DFT results

| Crystal | Space group | Case | Method | Remark | Result |
|---|---|---|---|---|---|
| Ge₂SSe₃Sn₂ | - | two-dimensional crystal | rev-vdW-DF2 | doubtful | electron affinity (EA) 3.43 eV |
| BiAsSe4 | Cm | - | PBE | - | average As-site bond length (6 nearest neighbors) 2.862 angstrom |
| Hf | P6/mmm | - | PBE | - | average DOS within approximately ±0.2 eV of the Fermi level 0.765 states/eV per atom; mean magnitude of the group velocity on the Fermi surface 3.810 10⁵ m/s |
| MgO₄Zn₃ | Amm2 | -3% uniaxial strain along [010] | PBE | - | strain energy 4.255 meV atom⁻¹; uniaxial stress (tension positive) -3.208 GPa |